Crystal, Case, Functional, Remark, net Rh atom uptake per ALD cycle at 100 °C [atoms/nm²]
Rh(100) surface under thermal ALD of Rh with [RhCl(PF3)2]2 and SiH4 supplied in turn, "doses: 10 Pa for 2 s then 100 Pa for 10 s, with 5 s purges", a mean-field microkinetic model on RPBE//rev-vdW-DF2 (worse than guessing on published processes), "this model missed its lab check; some by-products' volatility is assumed; unlimited, CVD-like growth from an endless supply of gas, with solid RhSi favoured; growth counts as unlimited only by its amount, and may be saturated", 33